First-principles data

[HSE06-D3(BJ)//r²SCAN+rVV10 with a ωB97M-V cluster correction] fluorine-covered α-cristobalite SiO2(101) at 4.9 F atoms/nm², etch step (*O)SiF3 + HF(g) + HF(g) → *OH + HF(g) + SiF4(g) (HF breaking the last Si-O back bond, with a second HF as the proton's relay; once the site has reacted with 2 HF), 1.63 nm² supercell (remark: r2SCAN+rVV10 missed its lab check on barriers; a lower adsorbed state, with the proton already passed, may exist): forward barrier from the adsorbed state = 1.43 eV